First-principles data

formula	symmetry	system	method	calculated Eg (direct) [eV]	experiment
alpha-gallia	-	at 3 gigapascals	PBE+D3(BJ)	2.695	Ga2O3 (α (corundum), R-3c) at ambient pressure: smallest direct gap = 5.3 eV
ordered Sc0.5Al0.5N	P4/mmm, No. 123	-1.2% isotropic strain within the (100) plane	GW (G₀W₀@LDA)	1.589	-